Simulation summary

Crystal; Case; Functional; Remark; Result
mono-Cl-terminated Si(111), one Cl per top-layer Si; etch step (*Si)3SiCl + H(g) → Si-H-Si, with the radical bridging the two atoms whose bond has parted (H• breaking the Si-Si back bond), 1.15 nm² supercell; r²SCAN+rVV10; its electronic state is in doubt; length of the new Si-H bond in the product 1.60 Å
hydroxylated monoclinic HfO2(-111), with 2.3 terminal OH and 2.3 bridging OH per nm²; "surface Hf atom (bonded to 6 O, and to N of the adsorbate; 1.6 Å below the adsorbate-free surface's top heavy atom) beside intact adsorbed imidazole, coverage 0.76 per nm²"; r²SCAN on r²SCAN+rVV10 geometries; -; "Bader charge of Hf (ground state) 2.67 e; Bader charge of Hf (with the core hole, counting its charge) 2.81 e"
amorphous In-Zn-O with In:Zn = 1:3; hydroxyl's O at interstitial H (charge +1); r²SCAN; "such values missed their lab check; a learned potential made the glass; some sites include a lasting rearrangement of the glass"; "size of the quadrupole coupling C_Q of ¹⁷O (mean over 15 sites) 4.68 MHz; size of the quadrupole coupling C_Q of ¹⁷O (lowest of 15 sites) 3.11 MHz; size of the quadrupole coupling C_Q of ¹⁷O (highest of 15 sites) 6.16 MHz; scatter (1σ) of the size of the quadrupole coupling C_Q of ¹⁷O (over 15 sites) 0.98 MHz; size of the quadrupole coupling C_Q of ¹⁷O (mean over the 3 sites where it's bonded to 1 In and 2 Zn) 5.31 MHz; size of the quadrupole coupling C_Q of ¹⁷O (mean over the 9 sites where it's bonded to 3 Zn) 4.65 MHz"
amorphous In-Ga-Zn oxide (In:Ga:Zn = 2:1:1); O atom (bonded to 1 In and 3 Zn at 1.88 to 2.30 Å), defect-free, quenched sample 6; LAK on r²SCAN geometries; "such values missed their lab check; a learned potential made the glass"; quadrupole coupling C_Q of ¹⁷O -1.46 MHz